According to GGA-PBEsol, the (110) surface of Ti2NbZn3 (space group P4/mmm) (6.0 Å film) has a surface energy γ of 2.06 J m⁻².
At the HISS level, the (110) face of manganese aluminum silicide (Mn₂AlSi) (space group P4/mmm) (6.1 Å thick film) shows a net magnetic moment μ of 1.79 μB per atom.